DFT (r2SCAN) predicts that CaV3O8 (C2/m, #12) (start: r²SCAN) has a band gap of the r2SCAN starting point for G0W0 of 0.42 eV. DFT-r2SCAN predicts that PbSnTeSe (R3m) has an atomic volume of 31.2 Å³ per atom. DFT-r2SCAN gives NaGd2Te3 (C2/m, #12) a largest atomic magnetic moment of 7.14 μ_B, a magnetic polarization J of 0.00 T, a magnitude of the spin polarisation P at the Fermi energy of 0.00 % and an E(lowest non-FM order) − E(FM) of -11 meV per magnetic atom. an independent-particle absorption spectrum (r2SCAN, shifted to HSE06's gap) gives pyrochlore lanthanum stannate (gap: HSE06, wavelength: 589, thickness: 500) a calculated absorption onset offset E_onset − Eg of 0.49 eV, a real part of the complex refractive index at 589 nm of 2.02 and a double refraction for 589 nm light of 0.000.